Simulation summary

Q: What does r2SCAN+D3(BJ)-ATM give for a sodium substitutional on tin (Na(Sn)) in NiAs-type SnPt (P6₃/mmc, #194) (1 out of 16)?
A: The substitutional energy is 0.8 eV.

Task: estimate the DFT-PBEsol result for ordered InP₀.₈As₀.₂(100) (I4̄, #82) (thickness t = 9.3 Å).
Answer: VBM depth below vacuum 4.6 eV

Q: What does DFT (r2SCAN) give for a neutral vacant indium site (Va(In)) in InAgPt₆ (P4/mmm, #123) (32-atom supercell)?
A: The average outward displacement of the defect's nearest neighbors is -0.071 Å and the largest displacement of a host atom is 0.085 Å.

Q: What does DFT-PBEsol give for MoTa₄(0001) (R3̄m, #166) (thickness t = 14.1 Å)?
A: The mean density of states in a window of roughly ±0.2 eV centred on EF is 1.214 states/eV per atom.